Formula  Space group  System  Theory  Remark  Result
GeILa  P-3m1  2D sheet, 2-layer-thick film  rVV10  doubtful  electronic density of states near the Fermi level (within about 0.2 eV) 0.358 states/eV per atom
IrLaPRhSn  P4/nmm  (100) facet, film thickness 8.2 Å  r2SCAN+SOC  -  electronic density of states near the Fermi level (within about 0.2 eV) 0.605 states/eV per atom
P6Sc5Zr  C2/m  (010) facet, film thickness 16.7 Å  PBEsol  -  electronic density of states near the Fermi level (within about 0.2 eV) 0.237 states/eV per atom
Fe3B4  Immm  (010) surface, 4.4 Å film  HSE06  -  electronic density of states near the Fermi level (within about 0.2 eV) 0.154 states/eV per atom; spin polarization near the Fermi level 34.53 %; maximum atom-resolved spin moment 2.584 μB
AlAuHf  P63/mmc  (11-20) facet, film thickness 8.9 Å  LDA  -  electronic density of states near the Fermi level (within about 0.2 eV) 0.942 states/eV per atom
Ba7Bi2GaO2  I4/mmm  (001) facet, film thickness 14.4 Å  AM05  -  electronic density of states near the Fermi level (within about 0.2 eV) 0.596 states/eV per atom
Al3Cr  -  thin film exposing the (0001) face, ca. 9 Å thick, outermost aluminum exchanged for gallium  PBEsol  -  electronic density of states near the Fermi level (within about 0.2 eV) 0.474 states/eV per atom; spin polarization near the Fermi level -7.57 %; maximum atom-resolved spin moment 2.502 μB
AuBaGa2Mg  Imm2  (100) facet, film thickness 4.5 Å  HSE06  -  electronic density of states near the Fermi level (within about 0.2 eV) 0.381 states/eV per atom
hexagonal close-packed Ba  -  (0001) facet, film thickness 14.2 Å  HSE06  -  electronic density of states near the Fermi level (within about 0.2 eV) 1.494 states/eV per atom
Mg4Pt5Ti  P4/mmm  (110) facet, film thickness 6.2 Å  r2SCAN+SOC  -  electronic density of states near the Fermi level (within about 0.2 eV) 0.441 states/eV per atom
Al3Pt4Sc  R-3m  (11-20) facet, film thickness 10.7 Å  r2SCAN+rVV10+SOC  -  electronic density of states near the Fermi level (within about 0.2 eV) 0.360 states/eV per atom
Ga6Mn5  Immm  (001) facet, film thickness 17.7 Å  r2SCAN  -  electronic density of states near the Fermi level (within about 0.2 eV) 0.488 states/eV per atom; spin polarization near the Fermi level -22.73 %; maximum atom-resolved spin moment 3.991 μB
Cu2IrMg3  P-3m1  (10-10) facet, film thickness 3.8 Å  LDA  doubtful  electronic density of states near the Fermi level (within about 0.2 eV) 0.317 states/eV per atom
Co2MoTi3  P4/mmm  -  PBEsol  -  electronic density of states near the Fermi level (within about 0.2 eV) 0.881 states/eV per atom; modulus of rigidity (Hill average) 53.75 GPa; Young's modulus (Voigt–Reuss–Hill average) 147.3 GPa; C11 258.1 GPa; C12 199.0 GPa; C13 116.5 GPa
Ni4Cu3  I4/mmm  (100) surface, 3.7 Å film  HSE06  -  electronic density of states near the Fermi level (within about 0.2 eV) 0.290 states/eV per atom; spin polarization near the Fermi level -13.66 %; maximum atom-resolved spin moment 1.136 μB
SnTe5  P2/m  (100) facet, film thickness 11.0 Å  HSE06  -  electronic density of states near the Fermi level (within about 0.2 eV) 0.567 states/eV per atom
AgMgPdY  F-43m  (110) facet, film thickness 16.8 Å  PBEsol  -  electronic density of states near the Fermi level (within about 0.2 eV) 0.643 states/eV per atom
CMoN2Nb3  Immm  (100) facet, film thickness 10.9 Å  vdW-DF3-opt2  -  electronic density of states near the Fermi level (within about 0.2 eV) 0.435 states/eV per atom
NiAl12  Im-3  (001) surface, 3.7 Å film  HSE06  -  electronic density of states near the Fermi level (within about 0.2 eV) 0.284 states/eV per atom
CO2Zr6  -  thin film exposing the (10-10) face, approximately 15 Å thick, indexed in the ordered unit cell, with Se on the outermost O sites  LDA  -  electronic density of states near the Fermi level (within about 0.2 eV) 0.857 states/eV per atom
CaAgGe2  P21/m  (010) surface, 4.2 Å film  r2SCAN+SOC  -  electronic density of states near the Fermi level (within about 0.2 eV) 0.693 states/eV per atom
V3Al  P4/mmm  (110) surface, 6.5 Å film  PBEsol  -  electronic density of states near the Fermi level (within about 0.2 eV) 1.171 states/eV per atom
Ag2InSr2  C2/c  -  HSE06  -  electronic density of states near the Fermi level (within about 0.2 eV) 0.536 states/eV per atom
Mo4ReS8Se2  Cm  2D sheet, 2-layer-thick film  HSE03  doubtful: the average over energy may be far from the value at the Fermi level itself, and can even change the other way  electronic density of states near the Fermi level (within about 0.2 eV) 0.367 states/eV per atom